Calculated properties

At the r²SCAN level, interstitial O at the coincidence interface of C54 TiSi2(001) with bcc Ta(110) (one solute atom per 1.18 nm², matched at 6:15 surface cells, rotated by 10.7°, Ta strained by 1.6% and 0.2%, with a the shortest axis and c the longest) (remark: this method missed its lab check; an idealized interface, with no sites tried inside the Ta; the conductor would break within itself first) shows a change in Griffith work of interfacial separation per solute atom (Rice-Wang, negative if embrittling), solute on the TiSi2 fracture surface of -0.47 eV and a ΔW_sep (solute on the TiSi2 fracture surface) of -0.06 J/m^2. According to r²SCAN with half a core hole, an O atom (neighbours Zn at 1.96 Å (which has 4 O), Zn at 2.05 Å (4 O), In at 2.22 Å (6 O), In at 2.24 Å (5 O)) in amorphous In-Zn oxide (In:Zn = 1:2) (defect-free, quenched sample 1, 1 eV broadening, energy scale calibrated to ZnO's measured peak) (remark: such values missed their lab check; a learned potential made the glass) has a photon energy at which the O K-edge absorption cross section first reaches 0.25 Mb of 531.05 eV, an O K-edge XAS intensity-weighted average energy (IWAE, 528–548 eV) of 538.75 eV, an energy of the 1st of 2 peaks in the oxygen K-edge X-ray absorption spectrum of 532.7 eV and an O K-edge absorption peak energy (2nd of 2 peaks) of 537.9 eV. At the r²SCAN with HSE06 band edges + a polaron self-interaction correction level, the Rh(Al) defect in zinc-blende AlP (F-43m) (growth conditions chosen to minimise the dopant's formation energy, chemical potentials of -1.3 eV (Rh) and -1.03 eV (Al) referenced to the elements) (remark: not checked against measurements) shows a defect formation energy at the valence band maximum (q = +1) of 1.68 eV. At the r²SCAN level, Mo3Al (Pm-3n) (Cr3Si-type, uniaxial tension along [110], other stress components relaxed) (remark: not checked against measurements) shows a nominal tensile strain at the stress maximum of 22.5 %. According to r²SCAN molecular dynamics, a struck Ga lattice atom in GaSb (F-43m) (E_recoil = 6.91 eV, single run, T = 0 K, N = 144 atoms, CN = 4 (Sb), PKA direction [0.34 0.92 -1], 49° off the PKA→Sb bond vector, impact parameter b = 1.1 Å to Ga 4.2 Å ahead) has a kinetic energy of the primary knock-on atom at 5.19 fs of 6.73 eV, a kinetic energy of the primary knock-on atom at 7.79 fs of 6.54 eV, a kinetic energy of the primary knock-on atom at 13.14 fs of 5.99 eV, a kinetic energy of the primary knock-on atom at 18.74 fs of 5.33 eV, a kinetic energy of the primary knock-on atom at 27.8 fs of 4.49 eV and a kinetic energy of the primary knock-on atom at 40.91 fs of 3.94 eV. At the r²SCAN+rVV10 level, the band of the rock of GeH2 bonded to two Ge (mixed with the motion of the slab's own bonds; rock of GeH3 bonded to Ge; one mode per cell) at the reacting site after the step Ge2H6(g) → Ge2H5* + H* (at the two atoms of one dimer (bare Si and bare Ge)) on Si(001)-(2×1) slab with the remaining surface sites passivated by hydrogen (cell area 2.4 nm²) (remark: the product may have lower forms; less sure, as it couples to atoms that were held) shows a fraction of the band's vibrational character from the assigned motion of 63 %. At the GGA-PBEsol level, N diffusion along the Σ5 (001) twist grain boundary in bcc Mo (remark: the same calculation in r2SCAN missed its lab check) shows a segregation energy relative to the most stable site in bulk Mo (negative = favourable) of -2.60 eV. According to LAK on r²SCAN geometries, an In atom (neighbours O at 2.08, 2.10, 2.12 and 2.15 Å; H at 1.98 Å; nearest metal Zn at 2.82 Å; 1.98 Å from the defect) at an O vacancy holding one H (charge +1; as H on metal; the missing O was bonded to 2 In, 1 Ga and 1 Zn; nearest metals In at 2.0 Å, In at 2.1 Å, Ga at 2.7 Å, Zn at 2.9 Å and Zn at 3.0 Å) in amorphous multicomponent oxide with In, Ga and Zn cations in a mole ratio of 3:2:1 (remark: such values missed their lab check, which had only other elements; a learned potential made the glass) has a ¹¹⁵In C_Q of -150 MHz and an electric field gradient asymmetry parameter of 0.61. At the r²SCAN+rVV10 level, the reaction CH3* + H* → CH4(g) (recombinative desorption) at two bonded surface atoms (In-CH3 and N-H) on InN (11-20) surface, otherwise clean (1.40 nm² surface cell) (remark: the saddle covers only a later part of the step; the surface rearranged as it relaxed) shows a transition-state interatomic distance of the C–H bond made in the reaction of 1.39 Å, a transition-state interatomic distance of the In–C bond broken in the reaction of 3.67 Å, a transition-state interatomic distance of the N–H bond broken in the reaction of 1.36 Å and a lower bound on ν‡ (imaginary mode, absolute value) of 1437 cm^-1. At the DLPNO-CCSD(T)/CBS//B3LYP-D4 plus ωB97M-V/SMD solvation level, the reaction H2O2 + Si(OSiH3)4 → Si(OOH)(OSiH3)3 + SiH3(OH) in aqueous solution (purely implicit solvation in pure water, undissociated molecules at 1 M) (remark: checked against only a few measurements) shows a reaction free energy at 25 °C of 33.1 kJ/mol. At the GGA-PBEsol level, polar orthorhombic (Pca21) Hf0.25Zr0.75O2 with La on 6.25% of the cation sites and compensating vacancies on 1.56% of the O sites (fully relaxed, one Zr23Hf7La2O63 special quasirandom structure (SQS), single-domain, x_1 along the long axis and x_3 along P, with P referenced to fluorite) (remark: not checked against measurements) shows an elastic tensor component C44 of 79 GPa, an elastic tensor component C55 of 74 GPa and an elastic tensor component C66 of 105 GPa. According to GGA-PBEsol, in-plane In diffusion at the Cu(111)/TiN(111) coincidence interface (Ti-terminated TiN) (surface cell ratio 4:3, misorientation 30°, ε1 = -2.4% and ε2 = -2.4% in TiN) (remark: the same calculation in r2SCAN missed its lab check; an idealized interface; may depend on the cell's width) has an interstitial or interstitialcy In defect energy, with the most stable In state there as zero of 3.53 eV. At the transition-state theory with Eckart tunneling on r²SCAN-D4//ωB97X-D3(BJ) level, the gas-phase protolysis Mo((CH3)3CN)2(N(CH3)2)2 + CH3CH(CH3)OH → Mo(CH3CH(CH3)O)((CH3)3CN)2(N(CH3)2) + HN(CH3)2 (remark: the same calculation in ωB97M-V missed its lab check on rates) shows a log₁₀[k_∞(100 °C)/(cm³ molec⁻¹ s⁻¹)] of -18.0, a log₁₀[k_∞(200 °C)/(cm³ molec⁻¹ s⁻¹)] of -17.9, a log₁₀[k_∞(300 °C)/(cm³ molec⁻¹ s⁻¹)] of -17.8 and a log₁₀[k_∞(400 °C)/(cm³ molec⁻¹ s⁻¹)] of -17.7. According to r²SCAN, Zr substituting for Ni at the Σ5 (210)[001] symmetric tilt grain boundary in CsCl-type NiAl (one Zr atom per 0.37 nm² of boundary, pulled along its normal at 0 K with the lateral lattice held, 88-site bicrystal 5.7 Å across at its narrowest with boundaries 14 Å apart, strain counted from the clean bicrystal's length, tension positive) (remark: a rearranged structure's, as it has already given way in part) has a normal stress at 12% strain of 8.7 GPa, a normal stress at 15% strain of 12.4 GPa, a normal stress at 16.5% strain of 13.9 GPa, a normal stress at 17.25% strain of 14.5 GPa, a normal stress at 24% strain of 9.7 GPa and a normal stress at 27% strain of 10.0 GPa. At the rev-vdW-DF2 level, the band of the torsion of OH bonded to Si (one mode per cell) at the reacting site after the step O-SiMe3* + ZrCl4 → O-ZrCl3* + SiMe3Cl (earlier: SiMe3(NMe2) binds at O-H and loses NMe2 as HNMe2) on α-cristobalite SiO2(101) with 4.9 single silanols per nm² (1.6 nm² cell) (remark: not checked against measurements; the product may have lower forms) shows an I_IR per cell (E ⊥ surface) of 2.8 km/mol. According to LAK on r²SCAN geometries, an O atom (bonded to 2 In and 1 Zn; 2.99 Å from the defect) at an O vacancy (charge +2; the missing O was bonded to 2 In and 1 Ga; nearest metals In at 2.0 Å, Ga at 2.1 Å, In at 2.7 Å, Zn at 3.1 Å and Ga at 3.1 Å) in amorphous multicomponent oxide with In, Ga and Zn cations in a mole ratio of 4:1:1 (remark: such values missed their lab check; a learned potential made the glass) has a ¹⁷O quadrupole coupling C_Q (eQV_zz/h) of 3.81 MHz.